According to PET-OMAD-S (machine-learned potential), MgN₂Si in R3m, rhombohedral has an atomic volume of 10.9 Å³/atom.